DFT results

Task: estimate the DFT-PBE result for hexagonal zirconium nitride in P6_3/mmc, #194.
Answer: density of states within about 0.2 eV of the Fermi level 0.362 states/eV per atom and mean Fermi velocity 4.659 10⁵ m/s

Q: What does r2SCAN+rVV10 give for a neutral Se vacancy (next to 2 Mo and 1 W) in WMo3Se3Te5 in Pm (24-atom cell)?
A: The density of states within about 0.4 eV of the Fermi level is 0.333 states/eV per atom.

Task: estimate the PBE+D3(BJ) result for a sheet of W3MoS8 in Cm (2 layers).
Answer: cleavage energy 0.6 J/m2

Q: What does DFT-PBE give for ZB indium phosphide(110) surface (16.8 Å film)?
A: The mean distance to the nearest neighbour is 2.563 Å, the distance between the film's outermost nuclei is 15.21 Å and the shortest distance between two atoms is 2.539 Å.

Q: What does PBEsol+D3(BJ) give for α-silver(II) fluoride in Pbca, #61?
A: The density of states within about 0.4 eV of the Fermi level is 0.559 states/eV per atom.

Q: What does DFT-PBEsol give for zinc-blende CdS in F-43m?
A: The bulk modulus is 61 GPa.
Experiment gives CdS (P63mc) a bulk modulus of 59 GPa.

Task: estimate the DFT-PBEsol result for the point defect V_Si⁰ (site 4 of 8) in rhombohedral ordered Ge0.2Si0.8 in R3m, #160 (40-atom cell, Ge-rich) (remark: doubtful).
Answer: formation energy 3.1 eV

Task: estimate the DFT-PBEsol result for hexagonal Li8TiO6 in P6_3cm, #185.
Answer: lattice constant a 5.524 Å and lattice constant c 10.75 Å

Q: What does DFT-PBEsol give for monoclinic TiMo6 in C2/m, #12?
A: The density of states within about 0.2 eV of the Fermi level is 0.606 states/eV per atom, the shear modulus (Hill average) is 105.5 GPa, the Young's modulus (Hill average) is 277.9 GPa, the Poisson's ratio (Hill average) is 0.317, the longitudinal speed of sound in a polycrystal is 6.385 km/s and the transverse speed of sound in a polycrystal is 3.304 km/s.

Task: estimate the PBE0@PBE result for the point defect V_Zr⁰ in a sheet of zirconium nitride chloride (24-atom cell) (remark: doubtful).
Answer: calculated widest gap near the Fermi level 2.176 eV and net spin moment of the cell 2 μB

Task: estimate the MACE-MPA-0 (machine-learned potential) result for chalcopyrite cadmium tin phosphide(110) surface in I-42d, #122 (8.3 Å film).
Answer: surface energy 0.5 J/m2

Q: What does DFT-PBE give for beta-tungsten?
A: The density of states within about 0.2 eV of the Fermi level is 0.295 states/eV per atom.